First-principles data

## niobium trialuminide (NbAl3) (I4/mmm, No. 139), vacancy-mediated migration of La, Al-site species + V_Al pair, chemical-potential range cut off by elemental precipitation or spontaneous vacancies, stability against other compounds not imposed
r²SCAN results
remark: this method missed its lab check; diffusion in real samples may be far faster
activation energy of diffusion with equilibrium vacancies, Nb-rich: 3.05 eV
activation energy of diffusion with equilibrium vacancies, Al-rich: 3.70 eV